DFT results

r²SCAN+rVV10 run on Ru(10-10) with 9.8 F/nm² on the terrace, etch step *RuO2 + *F → RuO2F(g) (the Ru is an adatom, and takes F from the terrace), 0.92 nm² slab cell (remark: not checked against measurements; r2SCAN+rVV10's magnetism here may be an artefact) finished: E_rxn to the adsorbed product state = 0.03 eV, ΔE_rxn with the product adsorbed in its lowest-energy form found = -0.28 eV
LC-ωPBE-D3(BJ)/SMD//B3LYP-D4 run on Si-N cleavage reaction in silicon nitride wet etching by aqueous H2F3⁻ (model cluster Si(NHSiH3)(NH2)2-NHSiH3), associative pathway, 3 additional explicit waters, etchant concentration 1 mol/L (remark: this method missed its lab check) finished: Gibbs free energy change for forming the third intermediate (adduct) from the isolated reactants at 25 °C = -63.1 kJ mol⁻¹, G_rel of the 4th intermediate (adduct, 25 °C, separated reactants as reference) = -35.3 kJ mol⁻¹, free energy ΔG at 25 °C of transition state 5 (transfer of hydrogen) relative to the free reactants = -30.9 kJ mol⁻¹, free energy of intermediate 5 (adduct) at 25 °C with respect to the separated reactants = -36.4 kJ mol⁻¹, relative free energy of TS6 (Si-N scission, 25 °C, isolated reactants = 0) = -24.4 kJ mol⁻¹, relative free energy of the product complex (PC) at 25 °C, with the sum of the isolated reactants set to zero = -73.2 kJ mol⁻¹
harmonic transition-state theory on r²SCAN+rVV10//rev-vdW-DF2 run on reaction CuCl* + Si(CH3)3* → Cu* + SiCl(CH3)3* on Cu(111) (remark: the same calculation in rev-vdW-DF2 missed its lab check on barriers; the path's real top is probably higher; only an estimate, as no saddle converged) finished: log10 of the forward rate constant in s⁻¹ at 200 °C, per site at unit coverages = -5.5, log10 of the forward rate constant in s⁻¹ at 300 °C, per site at unit coverages = -2.5, log10 of the forward rate constant in s⁻¹ at 400 °C, per site at unit coverages = -0.4, log10 of the reverse rate constant in s⁻¹ at 300 °C, per site at unit coverages = 1.4
r²SCAN+rVV10 run on MgZnSe2 [P-4m2], Re on Zn's site, an ordered alloy finished: net atomic charge of Re from Bader analysis, defect charge state +3 = 1.07 e, net atomic charge of Re from Bader analysis, defect charge state +2 = 0.96 e, net atomic charge of Re from Bader analysis, defect charge state +1 = 0.83 e, net atomic charge of Re from Bader analysis, defect charge state -1 = 0.14 e
r²SCAN+rVV10 run on clean Si(001)-2×1, calculated in a cell of four dimers, neutral Pb atom on Si's site, in-plane supercell area 1.18 nm² finished: average lead–host bond length in the first atomic layer of the surface = 2.77 Å, average Pb–host bond length for Pb in the second atomic layer = 2.71 Å, ⟨d(Pb–host)⟩, layer 3, between dimer rows = 2.62 Å, mean host–Pb bond length for substitutional Pb in the third atomic layer under a dimer row = 2.81 Å, mean Pb–host bond length in the fourth atomic layer (between the dimer rows) = 2.60 Å, average Pb bond length to host neighbours, layer 4 (under a dimer row) = 2.58 Å
RPBE//rev-vdW-DF2 run on NH2 adsorbed on Mo(321) with an F precoverage of 10.8 nm⁻², slab cell with a surface area of 1.11 nm² (remark: the same calculation in rev-vdW-DF2 missed its lab check on clean surfaces) finished: E_form using NH3 gas and H2 gas as references = -0.06 eV, adsorption energy relative to that on the clean surface (positive = destabilized) = 1.26 eV
LAK on r²SCAN geometries run on amorphous In-Ga-Zn oxide (In:Ga:Zn = 3:2:1), H atom (of a hydroxyl; nearest O at 0.979 and 1.95 Å; its O has Ga at 1.82 Å (which has 4 O), In at 2.20 Å (4 O)) at interstitial H (charge -1; as a hydroxyl; nearest metals Ga at 2.4 Å, In at 2.8 Å, In at 3.0 Å, In at 3.2 Å and Ga at 3.2 Å) (remark: such values missed their lab check, which had only other elements; a learned potential made the glass; it may ionize in a larger cell; metals trap two of the electrons, and in HSE06 such forms are almost never as stable as charge +1; includes a lasting rearrangement of the glass) finished: ²H QCC (C_Q) = 0.253 MHz, quadrupolar asymmetry parameter ηQ = 0.06
ωB97X-D3(BJ) run on homogeneous gas-phase protolytic reaction between SiH(OCH3)3 and H2 producing SiH2(OCH3)2 and CH3OH finished: reacting Si-O bond length in reactant 1 = 1.63 Å, BO_Mayer(Si–O) of the reacting bond in reactant 1 = 1.19, Hirshfeld charge q_Si in reactant 1 = 0.50 e, reacting H–H bond distance in reactant 2 = 0.76 Å, Mayer bond order of the reactive hydrogen–hydrogen bond in reactant 2 = 1.00
r²SCAN-D4/SMD//B3LYP-D4 run on aqueous-phase HF attack cleaving the B–O linkage of a B(OH)2-OSi(OH)3 cluster representing borosilicate glass, 1 M etchant, no further explicit water, associative path (remark: this method missed its lab check; in ωB97M-V/SMD it lies below a neighboring minimum, so is no barrier from that side) finished: relative Gibbs energy of TS1 (B-F bond forming and H transfer, 25 °C, separated reactants taken as zero) = 58.7 kJ mol⁻¹
r2SCAN run on beta-Ga2O3, silicon–carbon complex (Si_Ga–C_O), charge 0, at a 3-fold site of O and a 4-fold site of Ga, C1 symmetry, local vibrational mode: the 4th highest of 4 (remark: its lab check passed, but had no case like this; may lie within the host's longitudinal optical band) finished: ²⁸Si→³⁰Si isotope shift of the harmonic frequency for the defect's Si atom = -6.6 cm^-1, harmonic isotope shift ν(¹³C) − ν(¹²C) for substitution of the defect C atom = -0.6 cm^-1
ωB97X-D3(BJ) run on the reactant complex of the gas-phase ligand exchange W(CH3)3F3 + Al(CH3)3 → W(CH3)4F2 + Al(CH3)2F, singlet finished: r_Al–F (bond formed during the reaction) = 1.96 Å, Mayer bond order of the Al–F bond formed in the reaction = 0.34
r²SCAN+rVV10 run on five-coordinate site of GaF3(01-12), ligand transfer F* + SOCl2 → Cl* + SOFCl, which hands Cl to a top Ga atom (originally bonded to 5 F), 2.01 nm² slab cell finished: transition-state Bader charge of the reacting Ga atom = 2.12 e, transition-state Bader charge of the reacting F atom = -0.70 e, transition-state Bader charge of the reacting S atom = 1.99 e, transition-state Bader charge of the reacting Cl atom = -0.57 e
DD-r²SCAN run on baddeleyite-type HfO2, hydrogen–tin complex (H_i–Sn_Hf), spin magnetic moments of 1 and 0 μB in charge states 0 and -1, respectively, metastable in charge state -1 (remark: one charge is never the lowest (negative U); the host also self-traps holes; such barriers missed their lab check, and real ones can be far lower) finished: Marcus barrier for hole capture in charge state -1 = 2.31 eV
PBEsol on r²SCAN geometries run on Mo3Al [Pm-3n], chromium substitutional on aluminum (Cr_Al) finished: Cr magnetic moment = 0.26 Bohr magnetons
HSE06 on r²SCAN geometries run on a-InGaO (In:Ga = 1:5), Ga atom (bonded to 5 O; 3.46 Å from the defect) at interstitial H (charge -1; as a hydroxyl; nearest metals Ga at 2.3 Å, Ga at 2.7 Å, Ga at 2.7 Å, Ga at 2.7 Å and In at 2.8 Å) (remark: such values missed their lab check; a learned potential made the glass; metals trap two of the electrons, and in HSE06 such forms are almost never as stable as charge +1; includes a lasting rearrangement of the glass) finished: quadrupole interaction constant C_Q of the ⁷¹Ga nucleus = 26.1 MHz
r2SCAN run on a-GaZnO (Ga:Zn = 1:2), O atom (bonded to 1 Ga and 3 Zn; to 1 Ga and 2 Zn without the defect; 3.34 Å from the defect) at an O vacancy (charge 0; the missing O was bonded to 1 Ga and 3 Zn; nearest metals Zn at 1.7 Å, Zn at 1.8 Å, Zn at 1.9 Å, Ga at 3.0 Å and Zn at 3.2 Å) (remark: not checked against measurements; a learned potential made the glass; includes a lasting rearrangement of the glass; with the core hole its sign may differ) finished: ΔEB(O 1s, initial state) with respect to the pristine-film O average = -0.30 eV, O 1s binding energy shift in the initial-state approximation, relative to the same atom without the defect = -0.01 eV
LDA on r²SCAN+rVV10 geometries run on ferroelectric o-phase (Pca21) Hf0.5Zr0.5O2 (001) layer between two grounded Ta-terminated TaN (111) contacts, 8 cation planes thick, ordered alloy, rock-salt TaN strained to fit the film, abrupt single-domain model, polarization counted from cubic fluorite, with 1/2 F added for each outermost cation at its top interface (remark: not checked against measurements; an electrode reconstructed) finished: difference in electron barrier height averaged over both contacts (upward minus downward polarisation) = -0.56 eV, [E(P↑) − E(P↓)]/A = -0.09 J/m2
r²SCAN+rVV10 run on a free-standing (011) film of 8 cation layers cut from monoclinic (P21/c) Hf0.5Zr0.5O2, Hf and Zr in alternate planes, with 1 × (3 O replaced by 2 N) on each face per 38 Å² cell (remark: not checked against measurements) finished: vertical distance from cation layer 7 to cation layer 8, counted from the face where the vacuum level is higher = 1.382 Å
HSE06 run on 3C-SiC [F-43m], lithium substitutional on carbon (Li_C), defect charge +1, spin moment 2 μB, off-center Li in a vacancy-interstitial-like configuration (remark: from a small supercell, whose images affect the defect strongly) finished: d(Li–Si) for the 7th closest Si atom among the neighbours of Li and of its initial site = 3.42 Å
LAK on r²SCAN geometries run on ZnO:V (P63mc, [V] = 2.6×10²¹ cm⁻³, 6.25% of Zn sites), periodic dopants in the neutral charge state, lattice vectors of the r2SCAN-relaxed undoped host, spin-orbit effects omitted (remark: not checked against measurements) finished: EF − E_CBM of the pure host at equal electron concentration with a homogeneous compensating background charge = 1.746 eV
RPBE//r²SCAN+rVV10 run on otherwise adsorbate-free Ge(111)-2×2 with adatoms, reaction H* + H* → H2(g) (recombinative desorption) at an adatom and the nearest rest atom (Ge-H and Sn-H), in-plane supercell area 1.66 nm² (remark: not checked against measurements) finished: ΔE_rxn (separated products) = -0.28 eV, reaction energy ΔE before by-product desorption, products adsorbed = -0.26 eV, desorption energy of the gas-phase product = -0.02 eV
PBE0-D3(BJ)//ωB97X-D3(BJ) run on gas-phase dissociative electron attachment e⁻ + HfH(NMe2)2 → Hf(NMe2)2⁻ + H (remark: not checked against measurements) finished: thermochemical reaction threshold ΔE(0 K) = 2.96 eV
transition-state theory on PBEsol with r²SCAN+rVV10's prefactor run on a single In adatom at an A step (with a square microfacet) of Zn(0001) (remark: the same calculation in r2SCAN+rVV10 missed its lab check on barriers) finished: downhill hop rate across the step edge, per path, 25 °C = 2e+09 s⁻¹, downhill hop rate across the step edge, per path, 100 °C = 6.6e+09 s⁻¹, downhill hop rate across the step edge, per path, 250 °C = 2.6e+10 s⁻¹
B3LYP-D4/C-PCM run on third transition state in the aqueous cleavage of the Si-B bond of SiF3-BH3⁻ (a cluster model of boron-doped silicon) by F⁻, 3 further explicit waters, etchant at 1 mol/L, associative path; at this point: Si-F forms and Si-B breaks (remark: continuum solvation is poor at so high a charge) finished: d(Si–B) for the bond to the leaving group = 2.604 Å, modulus of the imaginary frequency ωi = 105 cm^-1, bond-forming Si–F distance = 2.866 Å, attack angle relative to the bond to the leaving group = 79 degrees
rev-vdW-DF2 run on AlN(10-10) passivated with one NH2 group on every outermost Al and one H atom on every outermost N, band of the rock of CH3 bonded to N (mixed with the rock of CH3 bonded to C; the lower in wavenumber of 2 such; 4 modes per cell) at the reacting site after the step N-H* + Hf(NEtMe)4 → N-Hf(NEtMe)3* + HNEtMe, 0.9 nm² per periodic cell (remark: not checked against measurements; the product may have lower forms) finished: infrared intensity I⊥ (per cell, field perpendicular to the surface plane) = 3.0 km/mol
optB86b-vdW on r²SCAN geometries run on NiSi [Pnma], vacancy-assisted scandium migration, replacing nickel, paired with a nickel vacancy, b the shortest and c the longest axis (remark: not checked against measurements; the host rearranges differently round the pair and the lone vacancy; in the lowest pair an atom of Si has filled the Ni vacancy and left its own site empty) finished: vacancy–solute binding energy, positive for attraction = 0.86 eV
ωB97X-D3(BJ) run on oxidative addition Pt(PF3)3(g) + HI(g) → PtHI(PF3)3(g) (remark: the path may end in a higher isomer of the product) finished: Hirshfeld partial charge on Pt in the reaction product = 0.09 e
r²SCAN-D4//ωB97X-D3(BJ) run on gas-phase ligand-exchange reaction MoO2Cl2 + BBr3 → MoO2BrCl + BBr2Cl (remark: not checked against measurements) finished: enthalpy change from reactants to products at 298 K = -15.2 kJ mol⁻¹
ωB97X-D3(BJ) run on gas-phase ligand-exchange reaction WBr5 + BCl3 → WBr4Cl + BBrCl2 finished: reacting W-Br bond length in reactant 1 = 2.39 Å, BO_Mayer(W–Br) of the reacting bond in reactant 1 = 1.20, Hirshfeld charge q_W in reactant 1 = 0.39 e, second reactant's reacting B–Cl bond length = 1.74 Å, B-Cl Mayer BO (reacting bond, reactant 2) = 1.33, q_Hirshfeld(B) in reactant 2 = 0.16 e
r²SCAN+rVV10 run on H-terminated Si(100)-(2×1) (one H per dimer atom), etch step (*O)(*Si)(*SiH)SiH + HCl(g) → (*O)(*SiH)SiHCl + *SiH (HCl breaking the Si-Si back bond; O inserted in one of its back bonds), A_cell = 1.18 nm² finished: barrier ZPE correction (referenced to the adsorbed initial state) = -0.03 eV, zero-point vibrational energy (ZPVE) correction to the pre-reaction adsorption energy = 0.05 eV
HSE06 ΔSCF on r²SCAN geometries run on monoclinic ZrO2 [P2_1/c], germanium–aluminum complex (Ge_Zr–Al_Zr), charge -3, atom: O with 1 Al at 1.90 Å, 1 Ge at 2.01 Å and 1 Zr at 2.09 Å, 1.9 Å from the defect (remark: such values missed their lab check) finished: oxygen 1s core-electron binding energy minus its value at the same site in the defect-free lattice = -0.84 eV, O 1s core-level binding energy shift relative to the average over O sites in the perfect crystal = -1.09 eV
r²SCAN molecular dynamics run on bare α-Al2O3(0001), one impact of a neutral 50 eV Ar atom, incident along the normal, aimed at a point 0.1 Å from the highest Al atom, on a line that passes 0.10 Å from Al at the top and 1.61 Å from O 0.1 Å below the top, slab at 0 K (remark: not checked against measurements; one trajectory, not a mean) finished: final translational energy E_f of scattered Ar = 2.47 eV, energy ratio E1/E0 of the scattered Ar projectile = 4.9 %, θf (scattered Ar, from normal) = 6 degrees, deflection angle of the reflected Ar from its incoming direction = 174 degrees